Simulation summary

Compound & Symmetry & Method & Result \\
\hline
CaCoSi2O6 & C2/c & r²SCAN+U & wavenumber of the lowest optical phonon at the Γ point 109 1/cm \\
ScRhGe & Pnma & DFT (r2SCAN) & wavenumber of the lowest optical phonon at the Γ point 91 1/cm; frequency of the highest optical mode at q = 0 neglecting LO–TO splitting 280 1/cm \\
O6 Sn1 Ti2 & P$\bar{3}$1m & r²SCAN+rVV10 & wavenumber of the lowest optical phonon at the Γ point 26 1/cm; top of the phonon spectrum at Γ with the LO–TO correction applied 776 1/cm \\
Cs2 Te3 & Cmc2$_{1}$ & r²SCAN+rVV10 & wavenumber of the lowest optical phonon at the Γ point 27 1/cm; top of the phonon spectrum at Γ with the LO–TO correction applied 167 1/cm; mean infrared-active phonon frequency 67 1/cm \\
Fe2 Pd1 & Fd$\bar{3}$m & DFT (r2SCAN) & wavenumber of the lowest optical phonon at the Γ point 102 1/cm; frequency of the highest optical mode at q = 0 neglecting LO–TO splitting 425 1/cm \\
KSbS2 & C2/c & r²SCAN+rVV10 & wavenumber of the lowest optical phonon at the Γ point 52 1/cm; top of the phonon spectrum at Γ with the LO–TO correction applied 346 1/cm; mean infrared-active phonon frequency 108 1/cm \\
Na$_{2}$Pt(OH)$_{6}$ (sodium hexahydroxyplatinate) & P$\bar{3}$ & r²SCAN+rVV10 & wavenumber of the lowest optical phonon at the Γ point 114 1/cm; top of the phonon spectrum at Γ with the LO–TO correction applied 3611 1/cm; out-of-plane static relative permittivity ε$_{r}$ 7.49 \\
Na4Mn3Sb2O10 & P-1 & r²SCAN+U & wavenumber of the lowest optical phonon at the Γ point 38 1/cm \\
Ni3Mo2O8(TeO3) & C2/m & DFT (r2SCAN) & wavenumber of the lowest optical phonon at the Γ point 80 1/cm \\
Cu2BeSnS4 & I-42m & r²SCAN+rVV10 & wavenumber of the lowest optical phonon at the Γ point 82 1/cm; top of the phonon spectrum at Γ with the LO–TO correction applied 569 1/cm; maximum eigenvalue of the total (electronic + ionic) static dielectric tensor 11.8 \\
Dy2 O5 V1 & Pnma & r²SCAN+U & wavenumber of the lowest optical phonon at the Γ point 74 1/cm \\
ZrV2O6 & Cm & r²SCAN+U & wavenumber of the lowest optical phonon at the Γ point 118 1/cm \\
Ge1 In2 Te6 & C2/c & r²SCAN+rVV10 & wavenumber of the lowest optical phonon at the Γ point 15 1/cm; top of the phonon spectrum at Γ with the LO–TO correction applied 242 1/cm; mean infrared-active phonon frequency 21 1/cm \\
plagionite (Pb$_{5}$Sb$_{8}$S$_{17}$) & - & r²SCAN+rVV10 & wavenumber of the lowest optical phonon at the Γ point 15 1/cm; top of the phonon spectrum at Γ with the LO–TO correction applied 340 1/cm; mean infrared-active phonon frequency 42 1/cm \\
Ba2AlV2F11 & P32 & r²SCAN+U & wavenumber of the lowest optical phonon at the Γ point 44 1/cm \\
B4 Fe1 Li4 Mn3 O12 & P1 & r²SCAN+U & wavenumber of the lowest optical phonon at the Γ point 92 1/cm \\
Cs2 S2 Te1 & Cmc2$_{1}$ & r²SCAN+rVV10 & wavenumber of the lowest optical phonon at the Γ point 34 1/cm; top of the phonon spectrum at Γ with the LO–TO correction applied 346 1/cm; mean infrared-active phonon frequency 75 1/cm \\
stannite Cu$_{2}$ZnSiTe$_{4}$ & - & r²SCAN+rVV10 & wavenumber of the lowest optical phonon at the Γ point 55 1/cm; top of the phonon spectrum at Γ with the LO–TO correction applied 358 1/cm; mean infrared-active phonon frequency 180 1/cm \\
CaCu3Sn4O12 & Im-3 & r²SCAN+U & wavenumber of the lowest optical phonon at the Γ point 88 1/cm \\
Bi2 Ca4 O1 & I4/mmm & r²SCAN+rVV10 & wavenumber of the lowest optical phonon at the Γ point 63 1/cm; top of the phonon spectrum at Γ with the LO–TO correction applied 374 1/cm \\
Bi2FeGaO6 & P1 & r²SCAN+U & wavenumber of the lowest optical phonon at the Γ point 49 1/cm \\
Al1 Ge1 Te1 & R$\bar{3}$m & r²SCAN+rVV10 & wavenumber of the lowest optical phonon at the Γ point 45 1/cm; top of the phonon spectrum at Γ with the LO–TO correction applied 405 1/cm; maximum eigenvalue of the total (electronic + ionic) static dielectric tensor 11.6 \\
Ruddlesden–Popper Na$_{2}$Gd$_{2}$Ti$_{3}$O$_{10}$ & - & r²SCAN+U & wavenumber of the lowest optical phonon at the Γ point -104 1/cm \\
Bi1 Si1 Te3 & P$\bar{3}$1m & r²SCAN+rVV10 & wavenumber of the lowest optical phonon at the Γ point 26 1/cm; top of the phonon spectrum at Γ with the LO–TO correction applied 496 1/cm; out-of-plane static relative permittivity ε$_{r}$ 10.08 \\